First-principles data

HSE06 run on near-interface Ga vacancy in a pseudomorphic Al₀.₂₅Ga₀.₇₅N/GaN(0001) heterostructure, 6.1 Å into Al₀.₂₅Ga₀.₇₅N from interface 2, N-face GaN (0001̄) / Al₀.₂₅Ga₀.₇₅N, 4-fold N coordination (remark: one site in one model; a metastable level; the defect moves or rebonds away from this site; includes a wider rearrangement of the stack; a broken-symmetry spin state; this method missed its lab check) finished: thermodynamic charge transition level ε(+2/+1) referenced to the GaN valence band maximum = 0.56 eV, energy from the +2/+1 defect transition level up to the GaN CBM = 2.65 eV, thermodynamic charge transition level ε(+2/+1) referenced to the Al₀.₂₅Ga₀.₇₅N valence band maximum = 0.83 eV, energy from the +2/+1 defect transition level up to the Al₀.₂₅Ga₀.₇₅N CBM = 2.89 eV
rev-vdW-DF2 run on transition state for F diffusion into Rh(100), the weakest-bound atom of a 10.4 F atoms/nm² adlayer (6 per cell), others kept on the surface, between its most stable site within 2.15 Å below the surface and that 2.15–4.3 Å deep (remark: the saddle leads to a state with a displaced host atom; the saddle leads to a state with another adatom moved) finished: largest atomic displacement in the host lattice caused by all the cell's fluorine atoms together = 1.51 angstrom, lattice distortion energy of the host per cell, induced by all F atoms together = 4.85 eV
rev-vdW-DF2 run on Ti_W in freestanding 1L WSe₂ (2H phase, biaxial strain ε = −2%) finished: charge state with the lowest formation energy at midgap E_F = -1 e
r2SCAN+rVV10 run on an N dangling bond (backed by two Si) near the interface of Si3N4 on the polar faces of Al0.25Ga0.75N, 4.8 Å into the amorphous Si3N4 from interface 2, the N face, (000-1), of Al0.25Ga0.75N against Si3N4, total charge 0, reaction: N-H + H′2 → N-H′ + HH′ (remark: one path at one site in one model; not checked against measurements) finished: E_FS − E_IS = 0.00 eV
PBE0-D3(BJ)//ωB97X-D3(BJ) run on reactant complex (RC) of the protolysis TaBr₃F₂(g) + HF(g) → TaBr₂F₃(g) + HBr(g), in the singlet electronic state (remark: not checked against measurements) finished: relative enthalpy at 298 K (vs. separated reactants) = -24.7 kJ/mol
harmonic transition-state theory on optB88-vdW//rev-vdW-DF2 run on the reaction Ni(CH2CHCH2)(Cp)* → Ni(CH2CCH2)(Cp)* + H* on Si-terminated NiSi2(111) precovered with 5.2 CH2CHCH2 per nm², 1.15 nm² cell (remark: the same calculation in rev-vdW-DF2 missed its lab check on clean surfaces' barriers; the layer has a lower arrangement that the search missed; the surface itself rearranges; counts from the reactant's rearranged layer; the top may be too high, as its layer is in a higher form than the reactant's; the search may have missed a lower arrangement of the layer; may be too fast, as any rise to the separated fragments isn't counted) finished: log10 of the probability of reaction per impinging gas molecule at 300 °C, provided the layer does not block it = -20.5
r2SCAN+rVV10 run on Pca2₁ ZrO₂ with 6.25% Eu on cation sites, compensated by vacancies on 1.56% of O sites, zero external stress, random alloy modelled by one Zr₃₀Eu₂O₆₃ SQS finished: volumetric mass density = 6.101 g/cm3, effective phonon frequency of the polar modes = 285 cm-1
rev-vdW-DF2 run on the reaction CH3OH* → CH3* + OH* on Si-terminated Mo5Si3(110) (remark: not checked against measurements) finished: energy change of the surface reaction, each species adsorbed on its own = -1.44 eV
PBEsol on r2SCAN+rVV10 geometries run on unsupported (1̄11) nanosheet comprising 6 cationic layers of m-ZrO₂ (P21/c), unpassivated, 44 Å² cell containing 2 Sm_Zr and 1 oxygen vacancy, dopants in the second cation layer from the surface (remark: not checked against measurements; includes a move of the O vacancy to the surface) finished: Sm solution energy with bixbyite Sm₂O₃ as source and monoclinic ZrO₂ as sink = 0.172 eV per Sm, vacuum-level step change ΔΔE_vac (doped minus undoped, dopant side minus opposite side) = -0.26 eV
RPBE//rev-vdW-DF2 run on Ru(C6H6)(tmm) adsorbed on Ru(0001) precovered with 10.1 H per nm², 1.59 nm² cell, tmm: trimethylenemethane (remark: the same calculation in rev-vdW-DF2 missed its lab check on clean surfaces; the search may have missed a lower arrangement of the layer) finished: E_ad (negative = bound) = 0.50 eV, change in adsorption energy relative to the clean surface (positive = weaker binding) = 0.31 eV
RPBE//rev-vdW-DF2 run on reaction IrCp(CO)2* → Ir(CO)2* + (Cp)* on Ir(211) precovered with 5.5 H per nm², simulation cell of 1.82 nm² in the surface plane (remark: the saddle is mainly another motion than the bond's breaking; the clean surface's value is doubtful) finished: ΔE_a,app (covered − clean), with gas-phase reference states = 1.73 eV
PBEsol run on Ruddlesden-Popper Ba4Ti3O10, (001) film at +2% biaxial strain, space group Fmm2, the ideal Ruddlesden-Popper cell's axes a ≤ b, single domain at 0 K and fixed strain (remark: the same calculation in r2SCAN+rVV10 missed its lab check; the cell is polar, so this may be a frozen ferroelectric's response) finished: out-of-plane differential permittivity averaged over fields from −1 to +1 MV/cm = 29.9, out-of-plane induced polarization at 1 MV/cm = 2.56 μC cm⁻², energy stored per unit volume at a through-thickness field of 1 MV/cm = 1.28 J/cm³
LDA on r2SCAN+rVV10 geometries run on unsupported (001) nanosheet comprising 6 cationic layers of m-ZrO₂ (P21/c), 2×1 lateral cell (54 Å²), no adsorbates, 1 substitutional Mg at Zr sites and 1 V_O, dopants in the subsurface cation layer (remark: the same calculation in r2SCAN+rVV10 missed its lab check; the doped film is only metastable with the dopants in the middle) finished: Mg dopant segregation energy from the center of the film (negative favors segregation) = -0.469 eV per Mg
DD-RSH-CAM run on ordered Mg₀.₅Zn₀.₅Se (P4̄m2), Ru_Mg defect, alloy with an ordered atomic arrangement finished: nearest-neighbor Ru-Se distance (charge state +2) = 2.35 angstrom, off-center displacement of Ru (charge state +2) = 0.01 angstrom, nearest-neighbor Ru-Se distance (charge state +1) = 2.51 angstrom, off-center displacement of Ru (charge state +1) = 0.02 angstrom, nearest-neighbor Ru-Se distance (charge state 0) = 2.56 angstrom, off-center displacement of Ru (charge state 0) = 0.00 angstrom
PBEsol run on aminated monoclinic HfO₂(001) bearing 3.8 μ-NH₂ and 3.8 μ-OH per nm², band of the wag of NH2 bonded to two Hf (mixed with the twist of NH2 bonded to two Hf; one mode per cell) at the reacting site before the step N-H* + SiMe3(NMe2) → N-SiMe3* + HNMe2, lateral cell size 1.1 nm² (remark: such values missed their lab check in r2SCAN+rVV10) finished: vibrational frequency in the harmonic approximation = 688 cm-1
r2SCAN run on amorphous In-Ga-Zn-O (In:Ga:Zn = 3:1:1), O atom (bonded to 2 In and 1 Ga; 2.67 Å from the defect) at an O vacancy with one H 2.9 Å away (charge -1; as H on metal; the missing O was bonded to 2 In, 1 Ga and 1 Zn; the metals nearest to the vacant site are Ga at 1.4 Å, In at 2.0 Å, In at 2.2 Å, Zn at 2.4 Å and Ga at 3.2 Å) (remark: not checked against measurements; a learned potential made the glass; the structure isn't a minimum in HSE06; it may ionize in a larger cell; metals trap two of the electrons, and in HSE06 such forms are almost never as stable as charge +1; without the cell's charged background, about 0.2 eV higher per unit of positive charge; with the core hole its sign may differ) finished: initial-state O 1s core-level binding energy shift relative to the O average in the defect-free film = -0.44 eV, ΔE_B(O 1s, initial state) with respect to the same site in the defect-free cell = -0.11 eV
CCSD(T)//ωB97X-D3(BJ) run on ligand-exchange pathway from InH₂(CH₃) + SiH₄ to InH₃ + SiH₃CH₃ in the gas phase (remark: not checked against measurements) finished: enthalpy of reaction at 298 K = -14.5 kJ/mol
r2SCAN molecular dynamics run on initially bare Al(100), then modified (added F: 3.1 per nm²), recoil ejection of AlF from the surface, kick along the outward normal to the group AlF as a whole, which has 3 Al-F bonds to the surface and whose Al lies 1.62 Å below the highest atom, 1.27 nm² cell at 0 K, one trajectory after a recoil of 8.665 eV finished: AlF₃ desorption angle, measured from the normal as it comes clear = 44 degrees, lateral kinetic energy of AlF₃ as it clears the surface = 0.10 eV, internal (rotational + vibrational) kinetic energy of the ejected AlF₃ as it comes clear = 0.28 eV, instantaneous kinetic energy of the substrate atoms as the AlF₃ breaks clear = 2.19 eV, greatest atomic displacement in the substrate at the instant the recoiling AlF₃ escapes = 1.60 angstrom
r2SCAN molecular dynamics run on pristine Mo(110) after an uptake of 7.2 S atoms nm⁻², recoil ejection of MoS from the surface, recoil of 11.58 eV along the outward normal given to the entire MoS group with the ligands it shares with neighbours, 10 Mo–Mo, 1 Mo–S and 3 S–Mo surface bonds, Mo 1.72 Å beneath the top atom, cell area 0.84 nm², 0 K, one trajectory finished: greatest atomic displacement in the substrate at the instant the recoiling MoS escapes = 0.61 angstrom
PBEsol on r2SCAN geometries run on TiC (Fm-3m), dissolved Bi, rich limits set by the pure elements or spontaneous vacancies, ignoring other compounds (remark: the same calculation in r2SCAN missed its lab check; this route is in doubt) finished: Ti-rich equilibrium activation enthalpy of diffusion via V_Ti, with its most stable site as the zero of energy = 8.50 eV, equilibrium E_a for Ti-vacancy-assisted diffusion from the ground-state site, C-rich = 6.70 eV
PBEsol run on wurtzite GaN alloyed with Lu at 33.3% of the cation sites, (0001) film under +1% biaxial strain, one quasirandom Ga₃₂Lu₁₆N₄₈ supercell, lowest of the unconstrained polarization-reversal paths found, 48 f.u. reversed (remark: not checked against measurements) finished: polarisation switching barrier = 66.7 meV per formula unit
r2SCAN run on BAs (F-43m) with S replacing 1.56% of the As atoms (5.7×10²⁰ cm⁻³), neutral dopants on a regular lattice, r2SCAN cell of the dopant-free crystal, SOC off (remark: not checked against measurements) finished: Fermi level relative to the conduction band minimum = 0.181 eV
r2SCAN run on titanium disilicide (TiSi₂) (Fddd), Be_Ti defect (remark: not checked against measurements) finished: Be impurity formation energy, referenced to bulk Be and bulk Ti = 4.01 eV
r2SCAN run on a-In-Zn-O (cation ratio In:Zn = 1:5), O atom (bonded to 1 In and 3 Zn; 3.09 Å from the defect) at an O vacancy (charge +2; the missing O was bonded to 2 In and 2 Zn; nearest metals Zn at 2.0 Å, In at 2.4 Å, Zn at 2.6 Å, In at 2.9 Å and Zn at 3.3 Å) (remark: such values missed their lab check; a learned potential made the glass) finished: nuclear quadrupole coupling constant C_Q of ¹⁷O = 2.26 MHz, electric-field-gradient (EFG) asymmetry η = 0.17